Simulation summary

crystal & symmetry & method & result \\
\hline
F$_{4}$GdNa & #141 & r2SCAN + SOC & magnetic anisotropy constant 0.027 MJ/m³; magnetic anisotropy energy 0.014 meV per magnetic atom \\
Fe$_{3}$Si/Si(111) contact, with interfacial Ge & - & r²SCAN & interface energy 0.70 J/m² \\